Computed values

Compound, Case, Theory, Remark, Isotropic ¹⁴N hyperfine coupling a [MHz], Axial ¹⁴N hyperfine coupling b (A∥ = a + 2b) [MHz]
β-silicon nitride, "Zn_Si, charge 0, spin 1, about Cs symmetry, nucleus: N with 2 Si at 1.73 Å and 1 Zn at 1.99 Å, 3.05 Å from the atom with the most spin", r2SCAN on HSE06 geometries, in a test radical the isotropic part was over 25% off the all-electron value, 16.9, 13.5